Be2Si2As3P (space group Pm), neutral As vacancy (site 2 of 3), 32-atom cell, from the pure elements
functional: GGA-PBEsol
E_f: 2.33 eV

monoclinic Ge2 Si7 Sn1 (space group Cm, No. 8), neutral Ge vacancy defect (next to 4 Si), 30-atom cell, from the pure elements
functional: GGA-PBEsol
remark: doubtful: it includes the strain energy of another functional's geometry
E_f: 3.22 eV

trigonal Al2 As1 P1 (space group P3m1, No. 156), neutral As vacancy defect, 36-atom cell, from the pure elements
functional: PBE+D4
remark: doubtful: it includes the strain energy of another functional's geometry
E_f: 4.22 eV

NbWS4 (space group R3m), neutral S-on-W antisite, 24-atom cell, from the pure elements
functional: vdW-DF
remark: doubtful: it includes the strain energy of another functional's geometry
E_f: 6.21 eV